First-principles data

| crystal | method | remark | result |
|---|---|---|---|
| a-SnInSiWO$_x$ (Sn:In:Si:W = 45:19:18:18) | DFT (r2SCAN) | a learned potential made the glass | static relative permittivity ε$_r$ 11.8 |
| amorphous hafnium titanium silicon oxide (Ti/(Hf+Ti+Si) = 0.31, Si/(Hf+Ti+Si) = 0.1) | r2SCAN+rVV10 | a learned potential made the glass | material density 7.066 g/cm3; modulus of elasticity in tension 129 GPa; average coordination number of the cations 5.95; average bond length 2.027 Å; formation energy -3.51 eV/atom |
| a-AlNbO$_x$ (Al:Nb = 65:35) | DFT (r2SCAN) | a learned potential made the glass | static relative permittivity ε$_r$ 13.1 |
| a-LaHfO$_x$ (La:Hf = 61:39) | r2SCAN with HSE06's shift | a learned potential made the glass | calculated optical band gap (Tauc) 5.31 eV; n at 633 nm 2.064 |
| a-Ge–Te–Se (10 at.% Ge, 5 at.% Te and 85 at.% Se) | DFT (r2SCAN) | a learned potential made the glass | static relative permittivity ε$_r$ 9.01 |
| a-BiTiTeO$_x$ (Bi:Ti:Te = 28:7:65) | r2SCAN+rVV10 | a learned potential made the glass | material density 6.257 g/cm3; modulus of elasticity in tension 41.7 GPa; average coordination number of the cations 4.63; average bond length 2.093 Å; formation energy -1.34 eV/atom |
| a-HfLaSrNbO$_x$ (Hf:La:Sr:Nb = 50:24:20:6) | r2SCAN+rVV10 | a learned potential made the glass | material density 7.147 g/cm3; modulus of elasticity in tension 93.7 GPa; average coordination number of the cations 6.33; average bond length 2.298 Å; formation energy -3.61 eV/atom |
| amorphous Al65P24B11 oxide | r2SCAN+rVV10 | a learned potential made the glass | material density 2.751 g/cm3; modulus of elasticity in tension 97.9 GPa; average coordination number of the cations 4.21; average bond length 1.698 Å; formation energy -2.92 eV/atom |
| a-SnZnMgO$_x$ (Sn:Zn:Mg = 46:29:25) | DFT (r2SCAN) | a learned potential made the glass | static relative permittivity ε$_r$ 13.8 |
| a-Hf-Al-Zr-O-N (cation ratio Hf:Al:Zr = 70:22:8, N/(N+O) = 0.3) | r2SCAN with HSE06's shift | a learned potential made the glass | calculated optical band gap (Tauc) 3.59 eV; n at 633 nm 2.272 |
| a-TiTaAlO$_x$ (Ti:Ta:Al = 52:30:18) | r2SCAN+rVV10 | a learned potential made the glass | material density 5.239 g/cm3; modulus of elasticity in tension 112 GPa; average coordination number of the cations 5.43; average bond length 1.926 Å; formation energy -3.18 eV/atom |
| a-Al-Hf-O-N (cation ratio Al:Hf = 54:46, N/(N+O) = 0.05) | DFT (r2SCAN) | a learned potential made the glass | static relative permittivity ε$_r$ 13.5 |
| a-MgAlSiO$_x$ (Mg:Al:Si = 50:28:22) | DFT (r2SCAN) | a learned potential made the glass | formation energy -2.965 eV/atom |
| amorphous Ta74Si14La12 oxide | r2SCAN+rVV10 | a learned potential made the glass | material density 6.859 g/cm3; modulus of elasticity in tension 84.2 GPa; average coordination number of the cations 5.63; average bond length 2.012 Å; formation energy -3.11 eV/atom |
| a-Y-Sc-O-N (cation ratio Y:Sc = 92:8, N/(N+O) = 0.12) | r2SCAN with HSE06's shift | a learned potential made the glass | calculated optical band gap (Tauc) 3.56 eV; n at 633 nm 2.076 |
| amorphous Fe–Ni–Ta alloy (56 at.% Fe, 33 at.% Ni and 11 at.% Ta) | DFT (r2SCAN) | a learned potential made the glass | material density 9.581 g/cm3; average atomic coordination 12.5; average bond length 2.591 Å; formation energy 0.0528 eV/atom |
| amorphous Sn56In27Si17 oxide | r2SCAN+rVV10 | a learned potential made the glass | material density 5.964 g/cm3; modulus of elasticity in tension 118 GPa; average coordination number of the cations 5.49; average bond length 2.038 Å; formation energy -1.95 eV/atom |
| a-ZrAlYLaO$_x$ (Zr:Al:Y:La = 55:27:10:8) | r2SCAN with HSE06's shift | a learned potential made the glass | calculated optical band gap (Tauc) 5.37 eV; n at 633 nm 2.035 |
| a-Si-Al-B-O-N (cation ratio Si:Al:B = 61:28:11, N/(N+O) = 0.45) | DFT (r2SCAN) | a learned potential made the glass | static relative permittivity ε$_r$ 6.71 |
| amorphous Ti50La41Zr9 oxide | r2SCAN with HSE06's shift | a learned potential made the glass | calculated optical band gap (Tauc) 4.44 eV; n at 633 nm 2.178 |
| a-Ge–Sb–Se (40 at.% Ge, 17 at.% Sb and 43 at.% Se) | a learned potential | - | mass density ρ$_m$ 4.940 g/cm3; atomic number density ρ$_0$ 35.54 atoms/nm³; average coordination number Z 3.09 |
| amorphous Ga17Ge14Se57Te12 | r2SCAN+rVV10 | a learned potential made the glass | material density 4.610 g/cm3; modulus of elasticity in tension 21.1 GPa; average atomic coordination 2.79; average bond length 2.446 Å; formation energy -0.300 eV/atom |
| a-Ge–Sb–Te (22 at.% Ge, 16 at.% Sb and 62 at.% Te) | r2SCAN+rVV10 | a learned potential made the glass | material density 5.655 g/cm3; modulus of elasticity in tension 22.4 GPa; average atomic coordination 2.74; average bond length 2.798 Å; formation energy 0.0351 eV/atom |
| non-crystalline Zr0.46Hf0.34Sc0.2O1.9 | r2SCAN+rVV10 | a learned potential made the glass | material density 6.445 g/cm3; modulus of elasticity in tension 137 GPa; average coordination number of the cations 6.24; average bond length 2.111 Å; formation energy -3.71 eV/atom |